Calculated properties

| crystal | space group | method | hole effective mass at 4° from the c* axis [m_0] | hole effective mass at 4° from the a axis [m_0] | hole effective mass along [010] [m_0] |
|---|---|---|---|---|---|
| Pb2ZrTiO6 | #8 | r²SCAN | 0.37 | 0.91 | 1.1 |